Compound  Symmetry  System  Theory  Remark  Formation energy [eV]
TaWS$_{3}$Se  P3m1, trigonal  point defect V$_\text{S}^{0}$ (site 2 of 6), 36-atom supercell, elemental reference states  r²SCAN+D3(BJ)  -  3.99
SiGe  C2/m, monoclinic  point defect V$_\text{Ge}^{0}$ (site 2 of 3), Ge-rich case, periodic cell with 36 atoms  optB88-vdW  doubtful: it includes the strain energy of another functional's geometry  2.68
Nb$_{4}$GaSe$_{8}$  F-43m, cubic  point defect V$_\text{Nb}^{0}$, 26-atom supercell, elemental reference states  DFT-PBE  -  2.84
MoWSeTe$_{3}$  P3m1, trigonal  point defect V$_\text{Te}^{0}$ (site 1 of 3), 24-atom supercell, elemental reference states  rVV10  doubtful: it includes the strain energy of another functional's geometry  1.85